First-principles data

Crystal  Symmetry  Method  Film's extinction coefficient k at 248 nm  Film's refractive index n at 248 nm
TbCu4Ga  Cmmm  r²SCAN, with independent particles  2.23  1.76